At the vdW-DF-C09 level, ordered MgS$_{0.25}$Te$_{0.5}$Se$_{0.25}$ (Pm) shows a mean electron mass of 0.21 electron masses. At the HISS+SOC level, La2C2N4ClF (Pm) shows a theoretical smallest direct gap of 5.396 eV. At the r²SCAN+D3(BJ)-ATM level, Au2Sb (Fm-3m) shows a density of states within about 0.2 eV of the Fermi level of 0.338 states/eV per atom and a mean Fermi velocity of 9.127 10⁵ m/s. According to MACE-MPA-0 (machine-learned potential), ordered Mg$_{0.25}$Cd$_{0.25}$Zn$_{0.5}$O (I$\bar{4}$m2) (+1% biaxial strain in the (001) plane) has an energy relative to the unstrained cell of 1.182 meV/atom and a mean in-plane stress, positive in tension of 1.677 GPa. At the DFT (LDA) level, Pb$_4$CGe$_3$ (Amm2) (remark: doubtful) shows a density of states within about 0.2 eV of the Fermi level of 0.358 states/eV per atom. According to DFT-r2SCAN, the Ti-Co-In compound Ti$_2$CoIn (F$\bar{4}$3m) (remark: doubtful) has a lowest optical phonon at the zone centre (negative if imaginary) of 157.3 cm⁻¹. According to HISS, the Mn-Pd compound MnPd$_5$ (P$\bar{6}$2m) (+6.75% shear strain between [1-100] and [11-20]) (remark: not the ground state) has a theoretical band gap of 0.00 eV. At the r²SCAN+D3(BJ) level, Se$_5$S$_3$ (P1) shows a volume of 27.8 Å³ per atom. At the DFT (LDA) level, the vanadium tantalum niobium carbide VTa$_2$NbC$_4$ (Cmmm) shows a density of states within about 0.2 eV of the Fermi level of 0.401 states/eV per atom. At the HSE06+D3(BJ) level, SiSSe (Cmmm) shows a theoretical band gap of 3.03 eV. According to DFT-PBEsol, Ba$_2$Sr$_2$P$_2$O (I4/mmm) (+2% biaxial strain in the (001) plane) has a volume of 28.4 Å³ per atom. According to PBEsol+DMFT, L12 Fe$_3$Pt (+3% biaxial strain in the (111) plane) has a theoretical band gap of 0.00 eV.